First-principles data

PBEsol + transition-state theory with r2SCAN vibrations predicts that Al2La (Fd-3m) (Al excess of 0.2 at.%) (remark: the same calculation in r2SCAN missed its lab check on diffusion in compounds; a lower path may exist) has an E_a of the net-transport (non-tracer) diffusivity of La at 300 °C of 1.18 eV, a base-10 logarithm of the net-transport diffusion coefficient of lanthanum, as distinct from its tracer value, in cm²/s at 100 °C of -21.3, a base-10 logarithm of the net-transport diffusion coefficient of lanthanum, as distinct from its tracer value, in cm²/s at 300 °C of -15.7 and a base-10 logarithm of the net-transport diffusion coefficient of lanthanum, as distinct from its tracer value, in cm²/s at 400 °C of -14.1.